Calculated properties

| Compound | Space group | Functional | Modulus of elasticity in shear [GPa] | Tensile modulus [GPa] |
|---|---|---|---|---|
| WV12Ta6TiS38 | P3, trigonal | r2SCAN meta-GGA | 31 | 76 |